Computed values

HSE06 run on alpha-VSr₂O₄(100) slab (I4/mmm), 3.8 Å thin film finished: total magnetic moment per atom = 0.14 μB/atom
PBEsol run on Ba2Ag2CoO2Se2 (I4/mmm) finished: total magnetic moment per atom = 0.26 μB/atom
mBEEF run on TlGdTe₂ (R3̄m) finished: total magnetic moment per atom = 1.75 μB/atom
r²SCAN run on MnNbLaGe₂(100) slab (I4̄m2), 8.1 Å thin film finished: total magnetic moment per atom = 0.55 μB/atom
vdW-DF2 run on Mn₂MgCl₆ (C2/m), nanosheet, 2-layer slab (remark: not the ground state) finished: total magnetic moment per atom = 1.11 μB/atom
r²SCAN run on CoRuY₂, (110)-oriented slab, ca. 7 Å thick, outermost cobalt exchanged for platinum finished: total magnetic moment per atom = 0.20 μB/atom
HSE06 run on CoSnMgF₆(112̄0) slab (P312), 10.6 Å thin film finished: total magnetic moment per atom = 0.33 μB/atom
PBEsol run on Ca2CuFeO3S (P4/nmm), (100) surface, 3.7 Å film finished: total magnetic moment per atom = 0.60 μB/atom